MN12-SX predicts that GaBNP (P3m1) has a calculated VBM–CBM gap of 1.3 eV.
MS-PBEl predicts that Mn2CaSi2N (I4/mmm) (remark: not the ground state) has a net magnetic moment μ of 0.7 Bohr magnetons per atom.